La₆P₅S (#12), hafnium replacing lanthanum (Hf_La) (site 2 of 2), 1 in 18 by r²SCAN+SOC (remark: doubtful) -> density of states N(E) averaged over approximately E_F ± 0.4 eV 0.241 states/eV per atom